DFT results

crystal	symmetry	case	functional	remark	result
TiNb<sub>3</sub>C<sub>2</sub>P<sub>2</sub>	P3m1, no. 156	-	r2SCAN+SOC	doubtful: it includes the strain energy of another functional's geometry	formation enthalpy -1.0 eV atom⁻¹
TiTaGaC	P-3m1, no. 164	(0001)-plane biaxial strain: +3%	r²SCAN	-	lattice constant a 3.179 angstrom; c lattice constant 13.21 angstrom; calculated density 8.923 g/cc; mean nearest-neighbor separation 2.328 angstrom; d<sub>min</sub>(Ta–first shell) 2.191 angstrom; largest Ta–ligand distance in the first coordination shell 2.191 angstrom
Rh<sub>3</sub>CoGa<sub>2</sub>	P-3m1, no. 164	-	HSE	without LO-TO splitting	maximum zone-center phonon frequency (no LO-TO splitting) 245 cm^-1
HgPbZn3S3Te2	Cm	-	HSE	-	theoretical minimum direct band gap 1.828 eV
TaNbW<sub>6</sub>	P4/mmm, no. 123	-	HSE	-	theoretical bandgap 0.0 eV
GeSi<sub>3</sub>	Pmmn, no. 59	-	r²SCAN	-	lattice constant a 3.888 angstrom; b lattice parameter 7.775 angstrom; c lattice constant 5.485 angstrom; calculated density 3.142 g/cc; mean nearest-neighbor separation 2.363 angstrom
InSbS4	P2/m	-1% uniaxial strain along [010]	optPBE-vdW	-	strain energy 0.779 meV per atom; axial stress under uniaxial loading (tensile positive) -0.992 GPa
SrCa<sub>2</sub>Cu	P4mm, no. 99	-	HSEsol	-	electronic density of states near the Fermi level (within about 0.2 eV) 0.789 states/eV per atom; mean magnitude of the group velocity on the Fermi surface 3.762 10⁵ m/s